DFT results

At the r²SCAN level, Co$_4$MoNbTi$_6$ [#139] shows a calculated band gap E$_g$ of 0.00 eV.
At the GGA-PBEsol level, a gallium atom occupying a germanium lattice site (GaGe) (5-fold site) in InIr$_4$Ca$_2$Ge$_3$ [#21] (1/9 substitution) shows a DOS within ~0.4 eV of E$_F$ of 0.408 states/eV per atom.